Simulation summary

ωB97M(2)//PBE0-D3(BJ) gives the gas-phase reaction SnCl3(NHiPr) → SnCl3 + NHiPr (remark: not checked against measurements) a bond dissociation enthalpy at 298 K of 290.2 kJ/mol.
ωB97M(2)//PBE0-D3(BJ) predicts that the gas-phase reaction GaMe2(SiH3) → GaMe(SiH3) + Me (remark: not checked against measurements) has a bond dissociation enthalpy at 298 K of 312.8 kJ/mol.